First-principles data

Q: What does SevenNet-l3i5+D3(BJ) (machine-learned potential) give for a neutral Sb antisite on the S site (Sb_S) in orthorhombic antimony sulfobromide [Pnma, #62] (24-atom cell, from the pure elements)?
A: The defect formation enthalpy ΔHf is 1.37 eV.

Q: What does HSE06 give for a neutral Si vacancy (V_Si) (site 2 of 6) in triclinic ordered Sn0.25Si0.75 [P1, #1] (32-atom cell, Sn-rich) (remark: doubtful: it includes the strain energy of another functional's geometry)?
A: The defect formation enthalpy ΔHf is 2.41 eV.

Q: What does r²SCAN give for a neutral Ge-on-P antisite (site 2 of 3) in CuGe2P3 [Cc] (36-atom cell, from the pure elements)?
A: The defect formation enthalpy ΔHf is 0.64 eV.

Q: What does r²SCAN give for a neutral Sr vacancy in SrMgAl3 [I-4m2] (45-atom cell, from the pure elements)?
A: The defect formation enthalpy ΔHf is 3.11 eV.

Q: What does PBEsol give for the neutral C interstitial (C_i) in tetragonal Y2Zn2In [P4/mbm, #127] (30-atom cell, from the pure elements)?
A: The defect formation enthalpy ΔHf is 0.96 eV.

Q: What does LDA give for the neutral Ar interstitial (Ar_i) in tetragonal Ca6AuAg [I4/mmm, #139] (32-atom cell, from the pure elements) (remark: doubtful: it includes the strain energy of another functional's geometry)?
A: The defect formation enthalpy ΔHf is 1.77 eV.

Q: What does PBEsol give for a neutral Y vacancy (V_Y) in orthorhombic Y2Ir4RhB4 [Fmmm, #69] (33-atom cell, from the pure elements)?
A: The defect formation enthalpy ΔHf is 3.47 eV.

Task: estimate the r²SCAN result for a neutral In vacancy (V_In) (site 3 of 6) in monoclinic ordered InAs0.5Sb0.5 [Pm, #6] (24-atom cell, from the pure elements).
Answer: defect formation enthalpy ΔHf 2.86 eV

Task: estimate the BEEF-vdW result for a neutral Ca self-interstitial (Ca_i) in orthorhombic ordered Ba0.75Ca0.25Te [Cmmm, #65] (32-atom cell, from the pure elements) (remark: doubtful: it includes the strain energy of another functional's geometry).
Answer: defect formation enthalpy ΔHf 2.27 eV

Task: estimate the HSE06 result for a neutral In vacancy (V_In) (site 1 of 2) in rhombohedral YIn3Te4 [R-3m, #166] (32-atom cell, from the pure elements) (remark: doubtful: it includes the strain energy of another functional's geometry).
Answer: defect formation enthalpy ΔHf 0.84 eV

Task: estimate the HSE06+D3(BJ) result for a neutral Sr vacancy (V_Sr) in trigonal SrH2S2 [P-3m1, #164] (45-atom cell, from the pure elements) (remark: doubtful: it includes the strain energy of another functional's geometry).
Answer: defect formation enthalpy ΔHf 9.29 eV

Q: What does LDA give for a neutral Si vacancy (site 1 of 3) in SiSn [C2] (30-atom cell, Sn-rich) (remark: doubtful: it includes the strain energy of another functional's geometry)?
A: The defect formation enthalpy ΔHf is 2.66 eV.

Task: estimate the LDA result for a neutral Si vacancy (site 4 of 7) in Ge3Si13 [C2] (48-atom cell, Ge-rich) (remark: doubtful: it includes the strain energy of another functional's geometry).
Answer: defect formation enthalpy ΔHf 3.72 eV

Q: What does PBEsol give for a neutral V vacancy (site 1 of 3) in V6MoFe [P4/mmm] (32-atom cell, from the pure elements)?
A: The defect formation enthalpy ΔHf is 2.19 eV.

Q: What does r²SCAN give for a neutral Y antisite on the Sc site (Y_Sc) in monoclinic YScAl2N4 [C2/m, #12] (32-atom cell, from the pure elements)?
A: The defect formation enthalpy ΔHf is 1.19 eV.

Task: estimate the HSE06 result for a neutral O vacancy (V_O) (site 9 of 10) in triclinic In2SiO5 [P-1, #2] (32-atom cell, from the pure elements).
Answer: defect formation enthalpy ΔHf 5.24 eV

Task: estimate the r²SCAN result for a neutral La antisite on the Al site (La_Al) (5-fold site) in tetragonal La2Pt4Al3Si [P-4m2, #115] (30-atom cell, from the pure elements).
Answer: defect formation enthalpy ΔHf 1.74 eV

Q: What does LDA give for a neutral Ge antisite on the Ti site (Ge_Ti) (next to 4 Ge and 1 Si) in tetragonal Ti2V2GeSi [P4mm, #99] (24-atom cell, from the pure elements) (remark: doubtful: it includes the strain energy of another functional's geometry)?
A: The defect formation enthalpy ΔHf is 3.38 eV.

Task: estimate the r²SCAN result for a neutral B interstitial in Ag6Cu5Al [Amm2] (36-atom cell, from the pure elements).
Answer: defect formation enthalpy ΔHf 1.32 eV

Q: What does LDA give for a neutral Y self-interstitial (Y_i) in tetragonal CaY3Ag4 [P4/mmm, #123] (32-atom cell, from the pure elements) (remark: doubtful: it includes the strain energy of another functional's geometry)?
A: The defect formation enthalpy ΔHf is 2.00 eV.

Q: What does HSE06 give for a neutral Si vacancy in Sc4SiSe3 [I4/mmm] (32-atom cell, from the pure elements) (remark: doubtful: it includes the strain energy of another functional's geometry)?
A: The defect formation enthalpy ΔHf is 2.71 eV.

Task: estimate the LDA result for a neutral As antisite on the Sb site (As_Sb) (site 3 of 3) in monoclinic Al7As4Sb3 [Cm, #8] (28-atom cell, from the pure elements) (remark: doubtful: it includes the strain energy of another functional's geometry).
Answer: defect formation enthalpy ΔHf -0.46 eV

Q: What does r2SCAN+rVV10 give for a neutral Mg interstitial in SrMg4In8 [C2/m] (26-atom cell, from the pure elements)?
A: The defect formation enthalpy ΔHf is 0.95 eV.

Q: What does MACE-MPA-0 (machine-learned potential) give for a neutral Ge vacancy (V_Ge) in hexagonal Ca2Zn2SiGe [P-6m2, #187] (24-atom cell, from the pure elements)?
A: The defect formation enthalpy ΔHf is 1.89 eV.

Task: estimate the PBEsol result for a neutral La vacancy (12-fold site) in La3Si2N3O4 [I-4m2] (60-atom cell, from the pure elements).
Answer: defect formation enthalpy ΔHf 8.47 eV

Task: estimate the r2SCAN+SOC result for a neutral Zr antisite on the Ga site (Zr_Ga) in orthorhombic Zr4GaC2 [Cmcm, #63] (42-atom cell, from the pure elements) (remark: doubtful: it includes the strain energy of another functional's geometry).
Answer: defect formation enthalpy ΔHf 3.42 eV

Q: What does optB88-vdW give for a neutral Te vacancy in TaPd6Te [P4/mmm] (32-atom cell, from the pure elements) (remark: doubtful: it includes the strain energy of another functional's geometry)?
A: The defect formation enthalpy ΔHf is 0.71 eV.

Task: estimate the r²SCAN result for a neutral Mg antisite on the Al site (Mg_Al) in rhombohedral Mg2IrAl3 [R-3m, #166] (24-atom cell, from the pure elements).
Answer: defect formation enthalpy ΔHf 0.51 eV

Task: estimate the SCAN+rVV10 result for a neutral Se vacancy (next to 4 Pb and 2 Sn) in Pb3SnSSe3 [Amm2] (32-atom cell, from the pure elements) (remark: doubtful: it includes the strain energy of another functional's geometry).
Answer: defect formation enthalpy ΔHf 2.21 eV

Q: What does AM05 give for a neutral Te self-interstitial (Te_i) in trigonal Cd3Hg3S5Te [P3m1, #156] (36-atom cell, from the pure elements) (remark: doubtful: it includes the strain energy of another functional's geometry)?
A: The defect formation enthalpy ΔHf is 1.57 eV.

Task: estimate the r²SCAN result for the neutral C interstitial (C_i) in hexagonal MoCr2 [P63/mmc, #194] (36-atom cell, Cr-rich).
Answer: defect formation enthalpy ΔHf 0.20 eV

Q: What does PET-OMat-S (machine-learned potential) give for a neutral H interstitial in Mg5Sc6Al [Cmmm] (36-atom cell, from the pure elements)?
A: The defect formation enthalpy ΔHf is -0.40 eV.